## tetragonal NaTaO3
DFT-r2SCAN results
shear modulus G: 121 GPa
modulus of elasticity: 288 GPa

## monoclinic In-Sn-Bi compound InSn4Bi (C2/m, no. 12)
DFT-r2SCAN results
ΔH_f: 0.2 eV atom⁻¹

## tetragonal As8 Ba8 F8 Na1 Zn7 (I-4m2, no. 119)
r2SCANh results
calculated VBM–CBM gap: 0.0 eV

## tetragonal CuBe2GaTe4 (copper beryllium gallium telluride) (I-42m, no. 121)
the study of doping limits (r2SCAN, against HSE06's band edges) results
E_C − E_F at the n-type doping limit: 0.74 eV
p-type pinning energy relative to the VBM: 0.01 eV

## A15 V3As (Pm-3n, no. 223)
DFT-PBEsol results
density ρ: 7.42 g/cm3
energy above the convex hull of competing phases: -160 meV per atom
D(E_F): 0.43 per eV per atom

## Heusler LiNi2Ge (Fm-3m, no. 225)
DFT-r2SCAN results
transport spin polarization (negative if minority spins dominate): 0.00 %
minimum plasma frequency over all directions: 6.52 eV
ω_p (maximum over directions): 6.52 eV
resistivity × mean free path (ρλ): 6.7 10⁻¹⁶ Ω m²
minimum ρλ over the transport axes: 6.7 10⁻¹⁶ Ω m²
highest ρλ among the transport axes: 6.7 10⁻¹⁶ Ω m²

## anti-K2NiF4-type Sr4P2O
r2SCAN+rVV10 results
ΔH_f: -1.8 eV atom⁻¹

## orthorhombic As3 Sc4 Se1 (Cmmm, no. 65)
a learned potential, quasi-harmonic to first order, on a structure that the potential relaxed and DFT didn't results
α_L (directional avg., 300 K, ML potential): 10.0 ×10⁻⁶ K⁻¹
mean linear thermal expansion coefficient from 300 to 1000 K predicted by a machine-learning potential: 10.5 ×10⁻⁶ K⁻¹
Grüneisen parameter γ at 300 K (MLIP): 1.47
MLIP-predicted isochoric thermal pressure coefficient at 300 K: 2.82 MPa/K
a-axis CTE at 300 K (MLIP): 10.6 ×10⁻⁶ K⁻¹
linear thermal expansivity parallel to b at T = 300 K (machine-learned force field): 9.6 ×10⁻⁶ K⁻¹